zinc-blende GaAs in F-43m, Y on Ga's site, charge 0, atom: As with 3 Ga at 2.43 Å and 1 Y at 2.72 Å, 2.7 Å from the defect | PBEsol ΔSCF on r2SCAN geometries (remark: such values missed their lab check; one k-point can split like atoms by about 0.3 eV) | As 3d core-level shift relative to the perfect crystal -0.39 eV
Ge, N substitutional adjacent to an As substitutional, at the measured lattice, charge 0, atom: As with 3 Ge at 2.45 to 2.46 Å and 1 N at 3.14 Å, part of the defect | r2SCAN ΔSCF (remark: such values missed their lab check; one k-point can split like atoms by about 0.3 eV) | As 3d binding energy minus that of arsenic substituting for germanium in charge state +1 -1.06 eV | initial-state contribution to the As 3d core-level shift relative to substitutional As on the Ge site in charge state +1 -1.15 eV | final-state component of the As 3d CLS (vs. As_Ge with q = +1) 0.09 eV